Calculated properties

LDA (VWN) gives AuPdIn (space group P6$_{3}$/mmc) (lattice fixed to that of AuCuIn) a DOS within ~0.2 eV of E$_{F}$ of 0.315 states/eV per atom.

DFT-LDA predicts that ScCd$_{2}$ (space group Fd$\bar{3}$m) (lattice fixed to that of ScAl$_{2}$) has a DOS within ~0.2 eV of E$_{F}$ of 1.104 states/eV per atom.

DFT-LDA predicts that PtPd$_{2}$NiSi$_{4}$ (space group Pm) has a DOS within ~0.2 eV of E$_{F}$ of 0.262 states/eV per atom.

AM05 gives hexagonal Ni2In (space group P63/mmc) (at 2.5 GPa) (remark: doubtful) a DOS within ~0.2 eV of E$_{F}$ of 0.645 states/eV per atom.

vdW-DF-C09 predicts that cobalt monoselenide (space group P6$_{3}$/mmc) (at 8 gigapascals) has a DOS within ~0.2 eV of E$_{F}$ of 0.948 states/eV per atom and an average band velocity magnitude at E$_{F}$ of 3.160 10⁵ m/s.

DFT (PBEsol) predicts that Ca$_{3}$GeP (space group Pm$\bar{3}$m) has a DOS within ~0.2 eV of E$_{F}$ of 0.908 states/eV per atom.

optB88-vdW predicts that W4MoN5 (space group P-6m2) (-0.5% uniaxial strain along [0001]) has a DOS within ~0.2 eV of E$_{F}$ of 0.548 states/eV per atom.

DFT (PBEsol) predicts that TiMoCo (space group Ima2) has a DOS within ~0.2 eV of E$_{F}$ of 1.033 states/eV per atom.

DFT (PBEsol) predicts that NaTiNBr (space group R3m) (+2% biaxial strain in the (11-20) plane) has a DOS within ~0.2 eV of E$_{F}$ of 0.381 states/eV per atom, an average band velocity magnitude at E$_{F}$ of 1.777 10⁵ m/s, a spin polarisation near the Fermi level of 39.75 %, a maximum site-projected spin moment of 0.732 μ_B, a strain energy of 5.634 meV/atom and a direction-averaged in-plane stress σ$_{ip}$ (positive for tension) of 2.890 GPa.

DFT (PBE) predicts that BaAg$_{2}$Al (space group R$\bar{3}$m) has a DOS within ~0.2 eV of E$_{F}$ of 0.552 states/eV per atom and an average band velocity magnitude at E$_{F}$ of 5.707 10⁵ m/s.

DFT (PBEsol) predicts that SrIn2Ag (space group P4/mmm) (+3% uniaxial strain along [100], other dimensions held) has a DOS within ~0.2 eV of E$_{F}$ of 0.392 states/eV per atom, an average band velocity magnitude at E$_{F}$ of 6.356 10⁵ m/s and a uniaxial stress (tension positive) of 1.928 GPa.

DFT-LDA predicts that IrPt2NiSi2 (space group R-3m) has a DOS within ~0.2 eV of E$_{F}$ of 0.603 states/eV per atom.

DFT (r2SCAN) predicts that PtNi3Ge2Si2 (space group Pm) has a DOS within ~0.2 eV of E$_{F}$ of 0.287 states/eV per atom.

DFT-LDA gives tetragonal Sr2HfNbO6 (space group #123) a DOS within ~0.2 eV of E$_{F}$ of 0.208 states/eV per atom.

PW91 gives PdCuPtSn (space group F-43m) (on the lattice of AgCuPtSn) a DOS within ~0.2 eV of E$_{F}$ of 0.436 states/eV per atom and an average band velocity magnitude at E$_{F}$ of 8.112 10⁵ m/s.

DFT (PBE) predicts that palladium(II) metaarsenate (space group P$\bar{3}$1m) (lattice fixed to that of NiAs$_{2}$O$_{6}$) has a DOS within ~0.2 eV of E$_{F}$ of 0.409 states/eV per atom.

DFT (PBE) gives PbZnSe$_{2}$ (space group I4/mcm) (lattice fixed to that of PbZnTe$_{2}$) (remark: doubtful) a DOS within ~0.2 eV of E$_{F}$ of 0.111 states/eV per atom.

DFT (PBEsol) gives NbMo (space group R$\bar{3}$m) a DOS within ~0.2 eV of E$_{F}$ of 0.899 states/eV per atom.

MS2 gives D019 V$_{3}$Sn (at 4 gigapascals) a DOS within ~0.2 eV of E$_{F}$ of 1.093 states/eV per atom.

DFT (PBEsol) predicts that Fe$_{3}$Ni$_{3}$Si$_{2}$ (space group Pmmm) (under biaxial strain of +2% in the (100) plane, other dimensions fixed) has a DOS within ~0.2 eV of E$_{F}$ of 0.691 states/eV per atom, a spin polarisation near the Fermi level of -49.90 % and a maximum site-projected spin moment of 2.255 μ_B.

Measurements on As (R-3m) find a Young's modulus of 75.8 GPa. DFT-LDA gives arsenic (space group Pm$\bar{3}$m) a DOS within ~0.2 eV of E$_{F}$ of 0.414 states/eV per atom, an average band velocity magnitude at E$_{F}$ of 16.06 10⁵ m/s, a VRH shear modulus G of 43.27 GPa, an isotropic Young's modulus in the Voigt–Reuss–Hill (VRH) scheme of 112.7 GPa, an energy difference ΔE with respect to the Cmce phase of 19.46 meV/atom and a Poisson's ratio (Voigt–Reuss–Hill average) of 0.302.

DFT (PBE) predicts that Ru$_{2}$Cu$_{3}$ (space group R$\bar{3}$m) ((0001) in-plane biaxial strain of -1.5%) has a DOS within ~0.2 eV of E$_{F}$ of 0.764 states/eV per atom.

Experiment gives unstrained CoFe (Pm-3m) an ordered moment of 2.9 μB (for Fe). DFT (PBEsol) predicts that CoFe (space group R-3m) (on the lattice of PtFe) has a DOS within ~0.2 eV of E$_{F}$ of 1.261 states/eV per atom, an average band velocity magnitude at E$_{F}$ of 2.570 10⁵ m/s, a spin polarisation near the Fermi level of -74.27 % and a maximum site-projected spin moment of 2.783 μ_B.

MS2 gives Cd$_{2}$OTe (space group P3m1) (at 4 gigapascals) a DOS within ~0.2 eV of E$_{F}$ of 0.243 states/eV per atom.

DFT (r2SCAN) predicts that Ni2In2Bi (space group P3m1) has a DOS within ~0.2 eV of E$_{F}$ of 0.500 states/eV per atom.

DFT (PBE) gives La2CdPb (space group Amm2) (remark: doubtful: the average over energy may be far from the value at the Fermi level itself, and can even change the other way) a DOS within ~0.2 eV of E$_{F}$ of 1.381 states/eV per atom.

TPSS predicts that MnP-type nickel monogermanide has a DOS within ~0.2 eV of E$_{F}$ of 0.319 states/eV per atom.

DFT (PBE) gives hexagonal nickel sulphide a DOS within ~0.2 eV of E$_{F}$ of 0.668 states/eV per atom and an average band velocity magnitude at E$_{F}$ of 3.310 10⁵ m/s.

LDA (VWN) predicts that TaHf$_{5}$ (space group P$\bar{6}$2m) (lattice fixed to that of ScHf$_{5}$) has a DOS within ~0.2 eV of E$_{F}$ of 1.228 states/eV per atom.

DFT (PBEsol) gives Ag$_{3}$In$_{3}$Bi$_{2}$ (space group Pmm2) (at 4 gigapascals) a DOS within ~0.2 eV of E$_{F}$ of 0.413 states/eV per atom.

rev-vdW-DF2 predicts that TaMoS$_{2}$Te$_{2}$ (space group P3m1) has a DOS within ~0.2 eV of E$_{F}$ of 0.606 states/eV per atom.

PW91 predicts that a freestanding sheet of NiCoSeTe has a DOS within ~0.2 eV of E$_{F}$ of 0.941 states/eV per atom, a spin polarisation near the Fermi level of 32.91 % and a maximum site-projected spin moment of 1.241 μ_B.